Computed values

Formula, System, Functional, Remark, log₁₀(k/s⁻¹) at 200 °C, log₁₀(k/s⁻¹) at 300 °C, log₁₀(k/s⁻¹) at 400 °C
inward migration of N at the mixed Si/Ti-terminated (131) surface of C54-TiSi₂, "axes a < b < c, the most weakly bound atom of an adsorbed layer of 9.5 N atoms/nm² (7 per cell), with the others left on the surface, from its most stable site up to 2.15 Å deep to that 2.15 to 4.3 Å deep", rev-vdW-DF2 + harmonic transition-state theory, "not checked against measurements; the layer reconstructs the surface, and other reconstructions may be lower", -7.5, -3.9, -1.4